Task: estimate the r2SCAN meta-GGA result for an In atom (bonded to 6 O; 2.74 Å from the defect) at interstitial H (charge -1; as a hydroxyl; nearest metals In at 2.6 Å, In at 2.7 Å, In at 2.7 Å, In at 2.9 Å and In at 2.9 Å) in In₂O₃ (amorphous) (remark: not checked against measurements; a learned potential made the glass; metals trap two of the electrons, and in HSE06 such forms are almost never as stable as charge +1; includes a lasting rearrangement of the glass; without the cell's charged background, about 0.2 eV higher per unit of positive charge; with the core hole its sign may differ).
Answer: initial-state indium 1s core-electron binding energy minus its mean value in the film without defects -0.18 eV and initial-state In 1s core-level binding energy shift relative to the same atom in the defect-free structure -0.15 eV

Q: What does PBEsol on rescaled r²SCAN geometries give for a free-standing 1.24 nm thick (010) film of TiSi2 [Fddd] (with a the shortest axis and c the longest, 18 atomic layers, both faces Si-terminated and cut 0.72 Å above the next Ti layer, with 4.9 Cl atoms/nm² adsorbed in an ordered layer on the top face)?
A: The DOS at EF per conductor atom is 0.413 states/(eV atom).

Q: What does PW6B95-D3(BJ)//ωB97X-D3(BJ) give for the post-reactive complex in the gas-phase abstraction reaction of Ti(CH₃)Cl₃ with SiCl₃ to give Ti(CH₃)Cl₂ and SiCl₄ (spin doublet) (remark: not checked against measurements)?
A: The enthalpy change from the free reactants at 298 K is -75.2 kJ mol⁻¹.

Q: What does RPBE//rev-vdW-DF2 give for *Si₃H₈ decomposition to *SiH₃SiH₂ + *SiH₃ over the Ni/Si-terminated (010) facet of NiSi (lattice constants b < a < c) (remark: not checked against measurements; an adsorbate has partly split; a pose with a barely broken bond is lower)?
A: The reaction energy at infinite separation of the adsorbed species is -0.87 eV.

Task: estimate the r²SCAN-D4//ωB97X-D3(BJ) result for the gas-phase dissociation Co(MeCp)(C4H6) → Co(MeCp) + 1,3-C4H6 (ligand: butadiene) (remark: not checked against measurements).
Answer: dissociation energy at 0 K 3.25 eV

Task: estimate the rev-vdW-DF2 result for AlH2Cp adsorbed on Al-terminated Ni2Al3(10-11) (remark: an adsorbate's ring lies on the surface, and has nearly left its metal).
Answer: nearest-neighbor distance from adsorbate Al to surface Al 2.58 angstrom, shortest adsorbate-to-substrate Al–Ni bond distance 2.71 angstrom, shortest adsorbate-to-substrate C–Al bond distance 2.01 angstrom, shortest adsorbate-to-substrate H–Al bond distance 1.79 angstrom, longest carbon-carbon bond length in the adsorbate 1.56 angstrom and intra-adsorbate Al–C bond length 1.96 angstrom

Task: estimate the rev-vdW-DF2 result for a bilayer of GaSe-type Ga2SeTe (Se-Ga-Ga-Te from the bottom) in AbbA BccB stacking (sites labeled bottom to top, uppercase for anions and lowercase for cations) (remark: not checked against measurements).
Answer: Ev vs. top-surface vacuum level -5.030 eV and conduction band edge with respect to the vacuum level above the slab -4.176 eV

Q: What does r2SCAN meta-GGA give for cleavage through a sheet of Ti on Mo sites in the (001) plane of molybdenum disilicide (MoSi₂) [I4/mmm, No. 139] (C11b, Ti areal density 2.44 atoms/nm², i.e. 1 per 4 primitive cells of the cleavage plane, no net charge, cleavage between layers separated by 1.33 Å, symmetric Si termination)?
A: The normal traction Tn at rigid opening δ = 2.2 Å is 5.01 GPa.

Q: What does HSE06-D3(BJ)//r²SCAN+rVV10 give for the etch step (*O)2SiF2 + ClF3(g) → (*O)SiF3 + *OClF2 (ClF3 breaking the Si-O back bond; once the site has reacted with 1 HF) on OH-functionalized amorphous SiO₂ at 4.1 OH/nm² (at the Si atom initially bonded to two F (1.57, 1.58 Å) and two O (1.60, 1.61 Å), 1.61 Å bond cleaved, 1.45 nm² surface cell) (remark: one patch of a glass that a learned potential made; one site of one small amorphous model; the surface is metastable, as it has a lower form)?
A: The computed HOMO–LUMO gap of the thin slab before the step, including surface states is 7.42 eV, the HOMO level of the slab before the etch step (E_vac = 0) is -8.96 eV, the E_LUMO (slab, before reaction, vs. vacuum) is -1.54 eV, the computed gap between the highest occupied and lowest unoccupied levels of the thin slab at the TS, including surface states is 3.68 eV and the computed thin-slab band gap including surface states with the products adsorbed is 5.18 eV.

Task: estimate the HSE06 hybrid DFT result for the Ga_{Al}-Y_{Al} complex in sapphire (aluminium oxide) (charge -1, spin 1/2, about C1 symmetry, nucleus: Ga with 4 O at 1.88 to 2.23 Å, part of the defect and with the most spin) (remark: this charge is never the stable one).
Answer: integrated spin magnetization in the atom's Voronoi volume 0.414 electrons, integrated s spin density inside the atomic PAW sphere 0.340 electrons, l = 1 component of the spin population in the atom's PAW sphere 0.061 electrons and d-projected spin magnetization within the atom's PAW sphere 0.002 electrons

Task: estimate the r2SCAN meta-GGA result for the Nᵢ-V_{Al} complex in AlPt [P2₁3, No. 198] (remark: only metastable, as the same atoms are lower as a pair; another form has nearly the same energy).
Answer: relaxation volume in a 216-site supercell 2.3 Å^3, d_min(defect–Al) 1.93 angstrom, offset of the N atom from the centre of the vacant lattice site 1.91 angstrom and Bader charge of the N defect atom -1.49 e

Q: What does r²SCAN+rVV10 on r²SCAN geometries give for an extra Ti atom in hydrogenated amorphous silicon carbonitride (SiCN:H) with 39% H (mean over cells' lowest sites) (remark: not checked against measurements; the glass is a bond-switching model; inside a band)?
A: The trap level Et − Ev (2+/3+) is -0.47 eV.